Computed values

Within r2SCAN+rVV10, Ba$_{2}$Sb$_{3}$ [P2$_{1}$/c, No. 14] is found to have a mass density of 5.68 g/cc, an energy above the lowest-energy combination of other phases of -13 meV/atom and a cohesive energy E$_{c}$ of 3.62 eV atom⁻¹.
Within r2SCAN+rVV10, chalcopyrite-type NaPN$_{2}$ is found to have a mass density of 3.19 g/cc, an energy above the lowest-energy combination of other phases of -227 meV/atom and a cohesive energy E$_{c}$ of 4.42 eV atom⁻¹.
Within DFT (r2SCAN), TaZrN [P4/nmm, No. 129] is found to have a mass density of 11.15 g/cc, an energy above the lowest-energy combination of other phases of 13 meV/atom, a cohesive energy E$_{c}$ of 7.41 eV atom⁻¹ and a DOS at the Fermi level of 0.58 per eV per atom.
KInTe2 [I4/mcm] was studied in r2SCAN+rVV10, where its mass density equals 5.01 g/cc, its energy above the lowest-energy combination of other phases equals -93 meV/atom and its cohesive energy E$_{c}$ equals 3.03 eV atom⁻¹.
CsCl-type MgYb was studied in DFT (r2SCAN), where its mass density equals 5.71 g/cc, its cohesive energy E$_{c}$ equals 1.97 eV atom⁻¹ and its DOS at the Fermi level equals 1.165 per eV per atom.
Within DFT (r2SCAN), SrCuSb2 [Pnma] is found to have a mass density of 6.14 g/cc, an energy above the lowest-energy combination of other phases of 26 meV/atom, a cohesive energy E$_{c}$ of 3.29 eV atom⁻¹ and a DOS at the Fermi level of 0.41 per eV per atom.
Sr2Fe2OSe2F2 [I4/mmm] was studied in r2SCAN+U, where its mass density equals 5.25 g/cc.
Within r2SCAN+rVV10, UPbBa$_{2}$O$_{6}$ [Fm-3m, No. 225] is found to have a mass density of 7.63 g/cc, an energy above the lowest-energy combination of other phases of 107 meV/atom and a cohesive energy E$_{c}$ of 5.94 eV atom⁻¹.